- P adsorbed on free-standing single-layer 2H-MoS₂: HSE06 (remark: the same atoms are lower as another defect; such values missed their lab check) (1+/0) charge transition level above the VBM 0.64 eV, donor ionization energy (1+/0) 1.58 eV, defect level ε(+1/0) with respect to the vacuum level -5.73 eV, acceptor ionization energy (0/1−) 2.01 eV, (0/1−) charge transition level below the CBM 0.22 eV, defect level ε(0/-1) with respect to the vacuum level -4.37 eV
- sinoite (disilicon dinitride oxide), Mn in an interstitial position: r2SCAN with HSE06 band edges (remark: a lower state may be missing; less sure for a partly filled d or f shell; an unsure finite-size correction; the host's gap may be too narrow) (2+/1+) charge transition level above the VBM 3.50 eV, (2+/1+) charge transition level below the CBM 3.11 eV
- beta-trisilicon tetranitride, native Si interstitial, energetically preferred configuration in each charge state: r2SCAN (remark: not checked against measurements) (2+/1+) charge transition level above the VBM 1.56 eV, shift per unit pressure of the (+2/+1) defect level measured from the valence band edge, ET − EV 0 meV/GPa, ∂(E_CBM − ε(+2/+1))/∂P 14 meV/GPa
- 4H-SiC (space group P63mc), Gd on C's site, on the 2a site with 4 Si neighbours at a mean 1.89 Å: HSE06 (remark: a charge may not be stable; an unsure finite-size correction; the host's gap may be too narrow; not checked against measurements; 4f levels left out) (5+/4+) charge transition level above the VBM 0.03 eV, (5+/4+) charge transition level below the CBM 3.11 eV
- ZrO₂ (zirconium oxide) (space group P4₂/nmc, tetragonal), Pt in an interstitial position: r2SCAN with HSE06 band edges (remark: a lower state may be missing; spin-orbit coupling matters here, and is left out; less sure for a partly filled d or f shell; an unsure finite-size correction; the host's gap may be too narrow) (5+/4+) charge transition level above the VBM 1.25 eV, (5+/4+) charge transition level below the CBM 4.46 eV, (4+/2+) charge transition level above the VBM 2.53 eV, (4+/2+) charge transition level below the CBM 3.18 eV
- c-elemental silicon, substitutional Zn, overall spin moment 2 μB when the defect charge is 0, 1 μB when it is -1: HISS (remark: the spin is unsure; this method missed its lab check) acceptor ionization energy (0/1−) 0.43 eV, (0/1−) charge transition level below the CBM 0.99 eV; vs measured: Si (Fd-3m): defect level above the valence band = 0.31 eV (for Zn, first acceptor state), defect level below the conduction band = 0.55 eV (for Zn, acceptor)
- wurtzite cadmium(II) sulfide, La on the Cd site: r2SCAN+rVV10 with HSE06 band edges + a hydrogenic model with r2SCAN's band mass (remark: less sure for a partly filled d or f shell; this method missed its lab check) (1+/0) charge transition level above the VBM 2.20 eV, donor ionization energy (1+/0) 0.03 eV
- HfO2 (space group Pca21), N on O's site, on the 4a site with 3 Hf + 1 O neighbours at a mean 2.21 Å: HSE06 (remark: the host's gap may be too narrow; not checked against measurements) (4+/3+) charge transition level above the VBM 0.84 eV, (4+/3+) charge transition level below the CBM 5.23 eV, acceptor ionization energy (0/1−) 2.33 eV, (0/1−) charge transition level below the CBM 3.74 eV
- B₄C (tetraboron carbide) (space group Cm, monoclinic), Sb on the C site, lattice site of multiplicity 2 and Wyckoff letter a, bonded to 6 B, bond lengths averaging 1.74 Å: DD-RSH-CAM (remark: this method missed its lab check) (1+/1−) charge transition level above the VBM 2.98 eV, (1+/1−) charge transition level below the CBM 1.03 eV
- α-quartz SiO2 (space group P3221), interstitial Fe, net spin 3 μB at charge -1 and 2 μB at charge -2, in a metastable form at charge -2: r2SCAN (remark: this method missed its lab check) (1−/2−) charge transition level above the VBM 6.00 eV, (1−/2−) charge transition level below the CBM 0.61 eV
- Al interstitial in a-Y₂Si₂O₇, ensemble mean over amorphous models, lowest-energy site in each: PBEsol on r2SCAN geometries (remark: not checked against measurements; a learned potential made the glass; a charge between them is left out, as it didn't stay on the guest) (3+/1+) charge transition level above the VBM 3.12 eV
- cubic yttrium(III) oxide (space group Ia3̄, cubic), Cu in an interstitial position: DD-RSH-CAM (remark: a lower state may be missing; the carriers may be the host's own; less sure for a partly filled d or f shell; the host's gap may be too wide; this method missed its lab check) (2+/1+) charge transition level above the VBM 3.24 eV, (2+/1+) charge transition level below the CBM 3.84 eV
- alpha-gallium(III) nitride, Ag in an interstitial position, energetically preferred configuration in each charge state: HSE06 (remark: not checked against measurements) (2+/1+) charge transition level above the VBM 0.24 eV, shift per unit pressure of the (+2/+1) defect level measured from the valence band edge, ET − EV -7 meV/GPa, ∂(E_CBM − ε(+2/+1))/∂P 45 meV/GPa
- zinc-blende GaP (space group F-43m), interstitial Ru: DD-RSH-CAM (remark: a lower state may be missing; less sure for a partly filled d or f shell; this method missed its lab check) (2+/1+) charge transition level above the VBM 0.48 eV, (2+/1+) charge transition level below the CBM 1.83 eV, (1+/0) charge transition level above the VBM 0.93 eV, donor ionization energy (1+/0) 1.38 eV
- Te interstitial inside the layer of free-standing monolayer 2H-MoTe₂: dielectric-dependent range-separated hybrid r2SCAN (remark: the same atoms are lower as another defect; such values missed their lab check) (1+/0) charge transition level above the VBM 0.66 eV, donor ionization energy (1+/0) 1.25 eV, defect level ε(+1/0) with respect to the vacuum level -4.74 eV, acceptor ionization energy (0/1−) 1.52 eV, (0/1−) charge transition level below the CBM 0.39 eV, defect level ε(0/-1) with respect to the vacuum level -3.88 eV
- ZnInGaO4 (space group R3m), K on Ga's site: HSE06 (remark: may be too deep; the host's gap may be too narrow) acceptor ionization energy (0/1−) 0.29 eV, (0/1−) charge transition level below the CBM 2.75 eV, (1−/2−) charge transition level above the VBM 1.51 eV, (1−/2−) charge transition level below the CBM 1.53 eV
- Bi-for-W substitution in a freestanding 2H-phase WSe₂ monolayer: dielectric-dependent range-separated hybrid r2SCAN (remark: such values missed their lab check) (1−/2−) charge transition level above the VBM 2.35 eV, (1−/2−) charge transition level below the CBM 0.23 eV, defect level ε(-1/-2) with respect to the vacuum level -3.42 eV
- B4 zinc(II) oxide, Zn vacancy defect, overall spin moment 2 μB when the defect charge is 0, 1 μB when it is -1: DD-r2SCAN acceptor ionization energy (0/1−) 1.26 eV, (0/1−) charge transition level below the CBM 2.09 eV
- interstitial O in amorphous In-Ga-Zn oxide (In:Ga:Zn = 10:1:1), at a site where it rests at charge 0 as a peroxide ion, with O bonded to Zn at 2.00 Å, In at 2.14 Å, and O bonded to In at 2.17 Å, In at 2.41 Å: HSE06 (remark: a learned potential made the glass; not checked against measurements, and a related check on crystals missed; one site in one model) (0/2−) charge transition level above the VBM 1.43 eV
- w-aluminium nitride, Ar in an interstitial position: r2SCAN with HSE06 band edges (remark: the carriers may be the host's own; a lower state may be missing; not converged with the cell's size; an unsure finite-size correction; the host's gap may be too narrow) (2+/1+) charge transition level above the VBM 1.18 eV, (2+/1+) charge transition level below the CBM 4.42 eV
- HfSiO4 (space group I41/amd), interstitial H, net spin 1 μB at charge 0 and 0 μB at charge -1: DD-r2SCAN (remark: one charge is never the lowest (negative U)) acceptor ionization energy (0/1−) 4.26 eV, (0/1−) charge transition level below the CBM 4.33 eV
- ordered inverse spinel dizinc stannate (space group P4₁22, tetragonal), Sb on the Zn site, 4c Wyckoff site, 4 O neighbors, mean distance 1.99 Å: r2SCAN with HSE06 band edges + a hydrogenic model with r2SCAN's band mass (remark: the host's gap may be too narrow) (1+/0) charge transition level above the VBM 3.24 eV, donor ionization energy (1+/0) 0.03 eV
- titanium atom replacing hafnium in a free-standing 1T-HfSe₂ monolayer: dielectric-dependent range-separated hybrid r2SCAN (remark: such values missed their lab check) (2+/0) charge transition level above the VBM -0.25 eV, (2+/0) charge transition level below the CBM 2.30 eV, defect level ε(+2/0) with respect to the vacuum level -6.74 eV, acceptor ionization energy (0/1−) 1.35 eV, (0/1−) charge transition level below the CBM 0.71 eV, defect level ε(0/-1) with respect to the vacuum level -5.14 eV
- alpha-quartz GeO2 (space group P3121), Ta on Ge's site: HSE06 (remark: spin-orbit coupling matters here, and is left out; less sure for a partly filled d or f shell; the host's gap may be too narrow; this method missed its lab check) (1+/1−) charge transition level above the VBM 4.98 eV, (1+/1−) charge transition level below the CBM 0.87 eV
- zinc-blende InAs (space group F-43m), Ir on In's site: HSE06 (remark: spin-orbit coupling matters here, and is left out; a less sure level; less sure for a partly filled d or f shell; a charge may not be stable; this method missed its lab check) (2+/1+) charge transition level above the VBM 0.08 eV, (2+/1+) charge transition level below the CBM 0.35 eV
- β-gallia (space group C2/m, monoclinic), native O interstitial complexed with H in an interstitial position, energetically preferred configuration in each charge state: DD-r2SCAN (remark: the pair may not be bound; not checked against measurements) (2+/1+) charge transition level above the VBM 1.51 eV, shift per unit pressure of the (+2/+1) defect level measured from the valence band edge, ET − EV -8 meV/GPa, ∂(E_CBM − ε(+2/+1))/∂P 53 meV/GPa
- rhombohedral lanthanum aluminum oxide, La vacancy defect, energetically preferred configuration in each charge state: DD-r2SCAN (remark: not checked against measurements) (2−/3−) charge transition level above the VBM 1.25 eV
- interstitial zirconium within the layer of free-standing single-layer 1T-ZrSe₂: dielectric-dependent range-separated hybrid r2SCAN (remark: a shallow level, mostly set by the cell's size; depends on the cell's size; the same atoms are lower as another defect; such values missed their lab check) (1+/0) charge transition level above the VBM 1.32 eV, donor ionization energy (1+/0) 0.50 eV, defect level ε(+1/0) with respect to the vacuum level -5.18 eV
- MgAl2O4 spinel (space group Fd-3m), B on O's site: DD-RSH-CAM (remark: the host's gap may be too wide) (3+/2+) charge transition level above the VBM 5.38 eV, (3+/2+) charge transition level below the CBM 3.86 eV, acceptor ionization energy (0/1−) 6.85 eV, (0/1−) charge transition level below the CBM 2.39 eV, (1−/2−) charge transition level above the VBM 7.63 eV, (1−/2−) charge transition level below the CBM 1.60 eV
- Ge-for-W substitution in a freestanding 2H-phase WS₂ monolayer: HSE06 (remark: such values missed their lab check) (1+/0) charge transition level above the VBM 0.24 eV, donor ionization energy (1+/0) 2.12 eV, defect level ε(+1/0) with respect to the vacuum level -5.87 eV, acceptor ionization energy (0/1−) 1.16 eV, (0/1−) charge transition level below the CBM 1.21 eV, defect level ε(0/-1) with respect to the vacuum level -4.96 eV
- α-aluminium oxide, O vacancy defect complexed with Ge on the Al site, energetically preferred configuration in each charge state: DD-r2SCAN (remark: not checked against measurements) (1+/0) charge transition level above the VBM 7.06 eV, shift per unit pressure of the (+1/0) defect level measured from the valence band edge, ET − EV 27 meV/GPa, ∂(E_CBM − ε(+1/0))/∂P 23 meV/GPa
- alpha-antimony tritelluride, As in an interstitial position: r2SCAN+rVV10 with HSE06 band edges + a hydrogenic model with r2SCAN's band mass (remark: an unsure finite-size correction; a lower state may be missing; spin-orbit coupling matters here, and is left out; this method missed its lab check) acceptor ionization energy (0/1−) 0.00 eV, (0/1−) charge transition level below the CBM 0.43 eV